hydroxylated (101) face of α-cristobalite SiO₂ with 4.9 OH nm⁻² present as single silanols, band of the torsion of OH bonded to Hf (the higher in wavenumber of 2 such; one mode per cell) at the reacting site after the step O-Hf(C5H5)(NMe2)(OH)* + H2O → O-Hf(C5H5)(OH)2* + HNMe2 (earlier: HfCp(NMe2)3 binds at O-H and loses NMe2 as HNMe2, then H2O replaces the grafted group's NMe2 with OH, releasing HNMe2), 1.6 nm² cell; DFT-PBEsol (remark: such values missed their lab check in r2SCAN+rVV10; the product may have lower forms; less sure, as it couples to atoms that were held); harmonic frequency ω 608 cm-1